First-principles data

At the r2SCAN+rVV10 level, the 180° domain wall on (010) in polar orthorhombic (Pca21) Hf0.5Zr0.5O2 (with the tetragonal pattern reversed and the polar layers in register, which is locally Pbca, cations ordered in planes that alternate along b) (remark: not checked against measurements) shows a DW energy of -30.2 mJ/m², an energy barrier for collective wall migration by one step (O remains in its cation tetrahedron) of 633.9 mJ/m², a polarization step across the wall, oxygen staying in its cation tetrahedron of 108.1 μC cm⁻² and an expansion across the domain wall of -3 pm.
According to LDA on r2SCAN+rVV10 geometries, the 180° domain wall on (010) in polar orthorhombic (Pca21) ZrO2 (wall model: tetragonal pattern reversed, polar layers in register (local Pbca symmetry), ε_biaxial = +1% across the polar axis) (remark: not checked against measurements) has a DW energy of -13.4 mJ/m² and an Eb for moving the whole wall by one step via oxygen crossing the cation plane of 204.6 mJ/m².
At the LDA on r2SCAN+rVV10 geometries level, the (10-10) 180° domain wall in wurtzite GaN ((10-10) inversion domain boundary, IDB* structure, εxx = εyy = +1% with z ∥ c) (remark: not checked against measurements) shows a DW energy of 328.4 mJ/m² and a domain-wall migration barrier per unit area of 522.1 mJ/m².
According to HSE06 on r2SCAN+rVV10 geometries, the 180° domain wall on (31-40) in wurtzite MgS (an IDB* with a kink every 3½ cells, whose step moves those kinks) (remark: not checked against measurements) has a DW energy of 85.2 mJ/m² and a domain-wall migration barrier per unit area of 48.9 mJ/m².
At the PBEsol on r2SCAN+rVV10 geometries level, the 180° domain wall on (10-10) in wurtzite Ga0.583Y0.417N (the zigzag inversion boundary IDB*, one random arrangement of 216 sites) (remark: not checked against measurements; the walls aren't all flat) shows a DW energy of 136 mJ/m² and a mean energy barrier for one-step propagation of a planar domain wall of 198 mJ/m².
At the LDA on r2SCAN+rVV10 geometries level, the 180° domain wall on (010) in polar orthorhombic (Pca21) HfO2 (wall model: tetragonal pattern reversed, polar layers in register (local Pbca symmetry), ε_biaxial = +2% across the polar axis) (remark: not checked against measurements) shows a DW energy of -6.3 mJ/m² and an Eb for moving the whole wall by one step via oxygen crossing the cation plane of 253.9 mJ/m².
At the LDA on r2SCAN+rVV10 geometries level, the (21-30) 180° domain wall in wurtzite Al0.833Y0.167N (kinked IDB*, kink spacing 2½ cells, migrating by kink motion, single random configuration of 216 sites) (remark: not checked against measurements; a lower form on the path isn't counted) shows a DW energy of 237 mJ/m².
According to r2SCAN+rVV10, the (11-20) 180° domain wall in wurtzite Al0.750Yb0.250N (armchair 180° wall, one random site decoration, 240 sites) (remark: not checked against measurements) has a DW energy of 260 mJ/m² and a mean energy barrier for one-step propagation of a planar domain wall of 192 mJ/m².